Simulation summary

CaNi2Pd2In6 (Amm2) | HISS | computed E_gap 0.0 eV
HfMo2Mn (F-43m) | DFT-PBEsol | mass per unit volume 11.69 g/cc | average nearest-neighbor distance 2.697 Å | unit cell dimension a 6.229 Å | average nearest-neighbor distance at the 8-coordinate Hf site 2.697 Å
Y8ON (C2), biaxial ε∥ = +1.5%, (010) plane | vdW-DF2 | electronic DOS in a window of about ±0.2 eV centered on the Fermi energy 1.324 states/eV per atom
γ′-NbCo3, -1.6% uniaxial deformation along [001] | WC | electronic DOS in a window of about ±0.2 eV centered on the Fermi energy 0.983 states/eV per atom | Fermi-surface average of vF 2.626 10⁵ m/s
Cs3O4F (I4/mmm), 8 GPa | DFT-r2SCAN | unit cell dimension a 4.031 Å | c 19.27 Å | mass per unit volume 5.109 g/cc | average nearest-neighbor distance 2.030 Å | shortest O–X distance (X in the first shell) 1.332 Å | maximum first-shell O–neighbour separation r_max 1.332 Å
Ti8SnGeN4O2 (Imm2) | BEEF-vdW | electronic DOS in a window of about ±0.4 eV centered on the Fermi energy 0.530 states/eV per atom
AuNi2InSn4 (P-3m1) | DFT-PBEsol | bulk modulus K 90 GPa
CsKCd2As2 (P3m1) | DFT-HSE06 (remark: doubtful: the gap is so narrow that the bands may be inverted) | directional harmonic mean hole mass ⟨1/mh*⟩⁻¹ 0.156 m_e
VNi2Ge (P21/m) | DFT (LDA) | computed E_gap 0.0 eV
FeIr2Zn (R-3m), spins parallel | DFT-HSE06 | electronic DOS in a window of about ±0.4 eV centered on the Fermi energy 0.406 states/eV per atom | degree of spin polarisation around EF -36.71 % | max. atomic spin moment ms 3.425 μB
KInI3 (R-3) | DFT-PBEsol | atomic volume 43 Å^3/atom
MgSi2 (P4_2/mnm) | DFT-r2SCAN | electronic DOS in a window of about ±0.2 eV centered on the Fermi energy 0.321 states/eV per atom
Ni9ZnSb2 (I4/mmm), I4/mmm ordered phase, 67% dissimilar pairs | DFT-PBEsol | polycrystalline longitudinal elastic wave velocity vl 5.669 km s⁻¹ | vt (polycrystal) 2.980 km s⁻¹ | elastic Debye temperature θD 434.4 K
ZnN (F-43m) | rSCAN | atomic volume 12 Å^3/atom
Pt2Co5Ni3 (P3m1), 5 GPa | DFT-r2SCAN | electronic DOS in a window of about ±0.2 eV centered on the Fermi energy 0.924 states/eV per atom | degree of spin polarisation around EF -70.39 % | max. atomic spin moment ms 2.026 μB
Cs2InCl5 (P4/mmm) | DFT-r2SCAN | me* 0.66 m_e
La2AlLuO6 (Pm), +1% uniaxial deformation along [001] | WC | computed Eg^dir 3.624 eV
Pb2CdSnTe4 (Cmme) | AM05 (remark: doubtful: it includes the strain energy of another functional's geometry) | total energy with respect to the I4/mmm-ordered phase -10.35 meV/atom
H4MnAs3NS6 (R3), +1.5% biaxial strain in the (0001) plane | DFT-PBEsol (remark: doubtful) | directional harmonic mean hole mass ⟨1/mh*⟩⁻¹ 1.329 m_e
face-centered cubic Ar, 4 GPa | DFT (LDA) | me* 0.45 m_e; vs experiment: Ar (solid, Fm-3m) at ambient pressure: electron mass = 0.45 m_e (from Wannier series of CH3I impurity, impurity exciton spectra)
Nb5Ru (Cmmm), [001], [100] shear strain component = +3% | DFT-r2SCAN | average nearest-neighbor distance 2.768 Å | shortest Nb–X distance (X in the first shell) 2.759 Å | maximum first-shell Nb–neighbour separation r_max 3.340 Å
SiC (P6_3/mmc) | DFT-HSE06 | computed E_gap 1.7 eV; vs experiment: SiC (4H, P63mc): band gap = 3.2 eV (298 K)
Na2Li2MgZnTe4 (Cm), +2.4% uniaxial strain along [010] | DFT-r2SCAN | computed Eg^dir 1.562 eV
AgSbTe2 (Amm2) | sX-LDA | electronic DOS in a window of about ±0.2 eV centered on the Fermi energy 0.297 states/eV per atom | Fermi-surface average of vF 6.545 10⁵ m/s